double perovskite Sr2InSbO6 by DFT (r2SCAN) → density 6.30 g/cm³, energy above competing phases -45 meV/atom, cohesive energy 4.98 eV/atom; vs experimental value: Sr2InSbO6 (cubic, Fm-3m): density = 6.34 g/cm³